Calculated properties

Compound	Space group	System	Theory	Remark	Principal ⁵⁹Co hyperfine value (smallest in size) [MHz]	Principal ⁵⁹Co hyperfine value (middle in size) [MHz]	Principal ⁵⁹Co hyperfine value (largest in size) [MHz]	Core-polarization part of the isotropic ⁵⁹Co hyperfine coupling [MHz]
rutile SnO₂	-	Co_Sn center, charge 0, spin 1/2, about D2h symmetry, nucleus: Co with 6 O at 1.91 to 1.93 Å, part of the defect and with the most spin	hybrid DFT (HSE06)	transition-metal guests' couplings missed their lab check; the orbital term is left out, and may be large	-0.20	43.8	-388	-307
BN	F4̄3m	Co_B center, charge 0, spin 1, about Cs symmetry, nucleus: Co with 4 N at 1.77 to 1.79 Å, part of the defect and with the most spin	hybrid DFT (HSE06)	transition-metal guests' couplings missed their lab check; the orbital term is left out, and may be large	20.9	-124	-167	-185
Si	-	nearest-neighbor In_Si–Coᵢ pair, charge 0, spin 1, about C3v symmetry, nucleus: Co with 9 Si at 2.46 to 2.80 Å and 1 In at 2.57 Å, part of the defect and with the most spin	hybrid DFT (HSE06)	transition-metal guests' couplings missed their lab check; the orbital term is left out, and may be large	-110	-137	-137	-230